formula	symmetry	case	theory	formation energy [eV]
ordered Sn0.5Ge0.25Si0.25	I-42d	neutral germanium-on-tin antisite defect (GeSn), supercell size: 32 atoms, reference: pure elements	PBEsol	0.04